Q: What does AM05 give for Mg3Pb4S3Se4 (R3m, No. 160) (applied [11-20]–[0001] shear of +1.12%)?
A: The calculated minimum direct band gap is 0.961 eV.

Task: estimate the SCAN result for HfPdNiAl (F-43m).
Answer: formation energy from the elements -0.79 eV/atom

Q: What does r2SCAN meta-GGA give for BaSr3O8 (Pmm2, No. 25) (applied [001]–[100] shear of +3.38%)?
A: The average nearest-neighbor distance is 1.845 Å, the min. O–1NN distance is 1.498 Å and the largest O–ligand distance in the first coordination shell is 1.515 Å.

Q: What does DD-RSH-CAM give for CdBe2HgSe4 (I-42m, No. 121)?
A: The calculated minimum direct band gap is 2.175 eV.

Q: What does GFN1-xTB (tight binding) give for Nb2MoS2Se4 (P3m1) (remark: doubtful: it relaxed to a cell whose proportions differ from the given one's by over 8%)?
A: The V/N is 18.2 Å3/atom.

Task: estimate the DFT (PBEsol) result for LiF2H (R-3m, No. 166).
Answer: conduction-band effective mass 0.74 mₑ

Experimentally, Sr3N2 (phase not stated) has a formation enthalpy of -93.5 kcal/mol (298 K).
Q: What does r2SCAN meta-GGA give for Sr3N2 (P-3m1, No. 164)?
A: The formation energy from the elements is -0.60 eV/atom.

Task: estimate the r2SCAN meta-GGA result for KAg3CdC6N6 (P312) (remark: doubtful: it relaxed to a cell whose proportions differ from the given one's by over 8%).
Answer: formation energy from the elements 0.15 eV/atom

Q: What does N12 give for stannite-type Cu2ZnGeS4?
A: The median photon energy of the optical transitions is 5.140 eV.

Q: What does DFT (PBEsol) give for Fe8GaGe2 (Immm, No. 71) (remark: doubtful: it relaxed to a cell whose proportions differ from the given one's by over 8%)?
A: The total magnetic moment per atom is 1.55 μB/atom.

Task: estimate the HLE17 result for BaCa4Bi2O2 (Pmm2).
Answer: hole effective mass (harmonic mean over directions) 0.261 mₑ

In the lab, CdS (phase not stated) shows an electron mass of 0.2 m_e (isotropic).
Q: What does DFT (PBEsol) give for hawleyite (CdS)?
A: The conduction-band effective mass is 0.11 mₑ.

Task: estimate the r2SCAN meta-GGA result for CdSr2MoO5 (Immm, No. 71) (remark: doubtful).
Answer: hole effective mass (harmonic mean over directions) 0.864 mₑ

Q: What does r2SCAN meta-GGA give for CoCuInSb (P2/m, No. 10) (+0.8% uniaxial deformation along [010])?
A: The a-axis lattice constant is 5.025 Å, the lattice parameter b is 3.998 Å, the lattice parameter c is 7.026 Å, the density ρ is 8.452 g/cm^3, the average nearest-neighbor distance is 2.553 Å and the min. Cu–1NN distance is 2.512 Å.

Task: estimate the HSE06 hybrid DFT result for PbGe3Te4 (R3m, No. 160) (at a pressure of 3 GPa).
Answer: relative volume variation -8.051 %

Q: What does PET-OMAD-S (machine-learned potential) give for Ga2Al5P4Bi3 (R3m, No. 160)?
A: The formation energy from the elements is -0.16 eV/atom.